Calculated properties

r2SCAN on r2SCAN+rVV10 geometries gives a Ru atom (in O4Ru; bonded to 4 O, and to N of the surface) of reacted RuO4 (split into O3Ru (on Ga and N) and O (on Ga)) on bare GaN(10-10) (coverage 1.01 per nm²) (remark: other products may be lower) a Ru Bader charge (ground state) of 1.83 e.
r2SCAN gives a substitutional Ru atom in iridium [Fm-3m] (supercell size: 108 sites) a Bader charge on Ru of 0.37 e, a minimum Ru-Ir distance of 2.71 Å, a displacement of Ru from the ideal lattice site of 0.00 Å, a CN(Ru) of 12, a trace of the relaxation volume tensor of -0.8 Å³ and a one-third of the trace of the elastic dipole tensor of -1.9 eV.
r2SCAN gives Ru diffusion by exchange with a vacancy in nickel disilicide [Fm-3m] (substituting for Ni, as a complex with a vacant Ni site) a QTAIM charge of Ru in the ground-state configuration of -1.33 e, a magnetic moment of the ruthenium atom in the minimum-energy configuration of 0 μ_B, a defect-induced volume change upon relaxation, lowest-energy state of -2.3 Å³ and a minimum Ru-Si distance in the ground state of 2.40 Å.
r2SCAN on r2SCAN+rVV10 geometries predicts that a surface Ru atom (bonded to H and 9 Ru, and to C of the adsorbate; level with the adsorbate-free surface's top heavy atom) beside intact adsorbed CpH on bare Ru(0001) (coverage 0.99 per nm²) has a Ru Bader charge (ground state) of 0.04 e and a Bader charge on Ru in the core-hole state, including the charge of the hole of -0.24 e.